Ca2NiF6 (calcium nickel fluoride) in P42/mnm, tetragonal / r2SCAN+U shifted to the HSE06 gap / onset of direct absorption at 1 per μm 8.06 eV / calculated onset above band gap 1.52 eV / onset of direct absorption at 10 per μm 8.45 eV / direct absorption at 589 nm 0.00 per μm / efficiency of an ideal solar cell 0.5 μm thick by direct absorption 0.0 %
C26H28CoN6O8 in P-1, triclinic / r2SCAN+rVV10 shifted to the HSE06 gap / onset of direct absorption at 1 per μm 3.32 eV / calculated onset above band gap 0.01 eV / onset of direct absorption at 10 per μm 5.50 eV / direct absorption at 589 nm 0.00 per μm / efficiency of an ideal solar cell 0.5 μm thick by direct absorption 1.8 %
O8P2Pb3 in C2/c, monoclinic / r2SCAN shifted to the HSE06 gap / onset of direct absorption at 1 per μm 5.08 eV / calculated onset above band gap 0.44 eV / onset of direct absorption at 10 per μm 5.63 eV / direct absorption at 589 nm 0.00 per μm / efficiency of an ideal solar cell 0.5 μm thick by direct absorption 0.0 %
Sr2PmPaS6 (strontium promethium protactinium sulfide) in P21/c, monoclinic / r2SCAN+rVV10 shifted to the HSE06 gap (remark: 4f levels left out) / onset of direct absorption at 1 per μm 3.34 eV / calculated onset above band gap 0.15 eV / onset of direct absorption at 10 per μm 3.47 eV / direct absorption at 589 nm 0.00 per μm / efficiency of an ideal solar cell 0.5 μm thick by direct absorption 2.1 %
B3Ba3BiO9 in R-3, rhombohedral / r2SCAN shifted to the HSE06 gap+SOC / onset of direct absorption at 1 per μm 3.95 eV / calculated onset above band gap 0.01 eV / onset of direct absorption at 10 per μm 4.18 eV / direct absorption at 589 nm 0.00 per μm / efficiency of an ideal solar cell 0.5 μm thick by direct absorption 0.0 %
Cl3O10Se2Sm5 in C2/m, monoclinic / r2SCAN shifted to the HSE06 gap (remark: 4f levels left out) / onset of direct absorption at 1 per μm 5.61 eV / calculated onset above band gap 0.29 eV / onset of direct absorption at 10 per μm 5.93 eV / direct absorption at 589 nm 0.00 per μm / efficiency of an ideal solar cell 0.5 μm thick by direct absorption 0.0 %
MgV2(PO4)2 in C2/c / r2SCAN+U shifted to the HSE06 gap / onset of direct absorption at 1 per μm 3.58 eV / calculated onset above band gap 0.40 eV / onset of direct absorption at 10 per μm 5.90 eV / direct absorption at 589 nm 0.00 per μm / efficiency of an ideal solar cell 0.5 μm thick by direct absorption 0.5 %
Rb2Li3Br5 (rubidium lithium bromide) in C2/m, monoclinic / r2SCAN+rVV10 shifted to the HSE06 gap / onset of direct absorption at 1 per μm 5.80 eV / calculated onset above band gap 0.09 eV / onset of direct absorption at 10 per μm 6.68 eV / direct absorption at 589 nm 0.00 per μm / efficiency of an ideal solar cell 0.5 μm thick by direct absorption 0.0 %
CsVF6 in R-3m / r2SCAN shifted to the HSE06 gap / onset of direct absorption at 1 per μm 5.25 eV / calculated onset above band gap 0.15 eV / onset of direct absorption at 10 per μm 5.61 eV / direct absorption at 589 nm 0.00 per μm / efficiency of an ideal solar cell 0.5 μm thick by direct absorption 0.0 %
CdGaBO4 in I-4 / r2SCAN shifted to the HSE06 gap / onset of direct absorption at 1 per μm 4.67 eV / calculated onset above band gap 0.39 eV / onset of direct absorption at 10 per μm 5.52 eV / direct absorption at 589 nm 0.00 per μm / efficiency of an ideal solar cell 0.5 μm thick by direct absorption 0.0 %
CsSc3F10 (cesium scandium fluoride) in Pmma, orthorhombic / r2SCAN shifted to the HSE06 gap / onset of direct absorption at 1 per μm 8.76 eV / calculated onset above band gap 0.66 eV / onset of direct absorption at 10 per μm 9.18 eV / direct absorption at 589 nm 0.00 per μm / efficiency of an ideal solar cell 0.5 μm thick by direct absorption 0.0 %
CuTiO3 in P-1 / r2SCAN shifted to the HSE06 gap / onset of direct absorption at 1 per μm 3.71 eV / calculated onset above band gap 0.32 eV / onset of direct absorption at 10 per μm 3.87 eV / direct absorption at 589 nm 0.00 per μm / efficiency of an ideal solar cell 0.5 μm thick by direct absorption 0.5 %
NaYSe2 in R-3m / r2SCAN+rVV10 shifted to the HSE06 gap / onset of direct absorption at 1 per μm 3.74 eV / calculated onset above band gap 1.05 eV / onset of direct absorption at 10 per μm 3.78 eV / direct absorption at 589 nm 0.00 per μm / efficiency of an ideal solar cell 0.5 μm thick by direct absorption 0.3 %
C32H28Cl2CuN4 in P-1 / r2SCAN+rVV10 shifted to the HSE06 gap / onset of direct absorption at 1 per μm 3.87 eV / calculated onset above band gap 0.83 eV / onset of direct absorption at 10 per μm 4.79 eV / direct absorption at 589 nm 0.00 per μm / efficiency of an ideal solar cell 0.5 μm thick by direct absorption 0.7 %
B5Be2O11Y in Pna21, orthorhombic / r2SCAN shifted to the HSE06 gap / onset of direct absorption at 1 per μm 7.70 eV / calculated onset above band gap 0.45 eV / onset of direct absorption at 10 per μm 8.48 eV / direct absorption at 589 nm 0.00 per μm / efficiency of an ideal solar cell 0.5 μm thick by direct absorption 0.0 %
Ca2Fe3O24P6Sb in R3, rhombohedral / r2SCAN+U shifted to the HSE06 gap / onset of direct absorption at 1 per μm 4.10 eV / calculated onset above band gap 0.17 eV / onset of direct absorption at 10 per μm 4.41 eV / direct absorption at 589 nm 0.00 per μm / efficiency of an ideal solar cell 0.5 μm thick by direct absorption 0.0 %
Li2CaNbF8 (lithium calcium niobium fluoride) in I-4, tetragonal / r2SCAN shifted to the HSE06 gap / onset of direct absorption at 1 per μm 4.37 eV / calculated onset above band gap 1.16 eV / onset of direct absorption at 10 per μm 8.72 eV / direct absorption at 589 nm 0.00 per μm / efficiency of an ideal solar cell 0.5 μm thick by direct absorption 0.4 %
Mn2GaO4 (manganese gallium oxide) in P4122, tetragonal / r2SCAN+U shifted to the HSE06 gap / onset of direct absorption at 1 per μm 2.88 eV / calculated onset above band gap 0.05 eV / onset of direct absorption at 10 per μm 3.58 eV / direct absorption at 589 nm 0.00 per μm / efficiency of an ideal solar cell 0.5 μm thick by direct absorption 5.9 %
Li5AgSe3 (lithium silver selenide) in C2/c, monoclinic / r2SCAN shifted to the HSE06 gap / onset of direct absorption at 1 per μm 2.89 eV / calculated onset above band gap 0.07 eV / onset of direct absorption at 10 per μm 3.58 eV / direct absorption at 589 nm 0.00 per μm / efficiency of an ideal solar cell 0.5 μm thick by direct absorption 5.9 %
BaO7Si2V in I4/m, tetragonal / r2SCAN+U shifted to the HSE06 gap / onset of direct absorption at 1 per μm 4.31 eV / calculated onset above band gap 0.12 eV / onset of direct absorption at 10 per μm 6.57 eV / direct absorption at 589 nm 0.00 per μm / efficiency of an ideal solar cell 0.5 μm thick by direct absorption 0.0 %
BeGeO4Rb2 in Fddd, orthorhombic / r2SCAN shifted to the HSE06 gap / onset of direct absorption at 1 per μm 5.83 eV / calculated onset above band gap 0.42 eV / onset of direct absorption at 10 per μm 6.63 eV / direct absorption at 589 nm 0.00 per μm / efficiency of an ideal solar cell 0.5 μm thick by direct absorption 0.0 %
Br2I4K2Th in C2/m, monoclinic / r2SCAN+rVV10 shifted to the HSE06 gap / onset of direct absorption at 1 per μm 4.20 eV / calculated onset above band gap 0.20 eV / onset of direct absorption at 10 per μm 4.34 eV / direct absorption at 589 nm 0.00 per μm / efficiency of an ideal solar cell 0.5 μm thick by direct absorption 0.0 %
Sm5As2O10Cl in C2/m / r2SCAN shifted to the HSE06 gap (remark: 4f levels left out) / onset of direct absorption at 1 per μm 4.62 eV / calculated onset above band gap 0.07 eV / onset of direct absorption at 10 per μm 4.83 eV / direct absorption at 589 nm 0.00 per μm / efficiency of an ideal solar cell 0.5 μm thick by direct absorption 0.0 %
Cr2TiO4 in I41/amd / r2SCAN+U shifted to the HSE06 gap / onset of direct absorption at 1 per μm 3.20 eV / calculated onset above band gap 0.45 eV / onset of direct absorption at 10 per μm 3.63 eV / direct absorption at 589 nm 0.00 per μm / efficiency of an ideal solar cell 0.5 μm thick by direct absorption 2.4 %
C5H4CdN2O5 in P21/c, monoclinic / r2SCAN+rVV10 shifted to the HSE06 gap / onset of direct absorption at 1 per μm 4.27 eV / calculated onset above band gap 0.14 eV / onset of direct absorption at 10 per μm 4.37 eV / direct absorption at 589 nm 0.00 per μm / efficiency of an ideal solar cell 0.5 μm thick by direct absorption 0.0 %
GdO12Sb5 in R-3m, rhombohedral / r2SCAN shifted to the HSE06 gap / onset of direct absorption at 1 per μm 4.94 eV / calculated onset above band gap 0.26 eV / onset of direct absorption at 10 per μm 5.17 eV / direct absorption at 589 nm 0.00 per μm / efficiency of an ideal solar cell 0.5 μm thick by direct absorption 0.0 %
K3BiCl6 (potassium bismuth chloride) in P21/c, monoclinic / r2SCAN+rVV10 shifted to the HSE06 gap / onset of direct absorption at 1 per μm 5.20 eV / calculated onset above band gap 0.05 eV / onset of direct absorption at 10 per μm 5.25 eV / direct absorption at 589 nm 0.00 per μm / efficiency of an ideal solar cell 0.5 μm thick by direct absorption 0.0 %
Ba3In(BO3)3 in R-3 / r2SCAN shifted to the HSE06 gap / onset of direct absorption at 1 per μm 6.12 eV / calculated onset above band gap 0.65 eV / onset of direct absorption at 10 per μm 6.40 eV / direct absorption at 589 nm 0.00 per μm / efficiency of an ideal solar cell 0.5 μm thick by direct absorption 0.0 %
Rb4TiO4 (rubidium titanium oxide) in P-1, triclinic / r2SCAN shifted to the HSE06 gap / onset of direct absorption at 1 per μm 5.20 eV / calculated onset above band gap 0.89 eV / onset of direct absorption at 10 per μm 6.11 eV / direct absorption at 589 nm 0.00 per μm / efficiency of an ideal solar cell 0.5 μm thick by direct absorption 0.0 %
LiO5SiTa in C2/c, monoclinic / r2SCAN shifted to the HSE06 gap / onset of direct absorption at 1 per μm 5.83 eV / calculated onset above band gap 0.38 eV / onset of direct absorption at 10 per μm 6.01 eV / direct absorption at 589 nm 0.00 per μm / efficiency of an ideal solar cell 0.5 μm thick by direct absorption 0.0 %
Cs2O4Te in Pnma, orthorhombic / r2SCAN shifted to the HSE06 gap / onset of direct absorption at 1 per μm 5.35 eV / calculated onset above band gap 0.43 eV / onset of direct absorption at 10 per μm 5.62 eV / direct absorption at 589 nm 0.00 per μm / efficiency of an ideal solar cell 0.5 μm thick by direct absorption 0.0 %
KNa2OPS3 in Cm, monoclinic / r2SCAN shifted to the HSE06 gap / onset of direct absorption at 1 per μm 4.80 eV / calculated onset above band gap 0.53 eV / onset of direct absorption at 10 per μm 5.53 eV / direct absorption at 589 nm 0.00 per μm / efficiency of an ideal solar cell 0.5 μm thick by direct absorption 0.0 %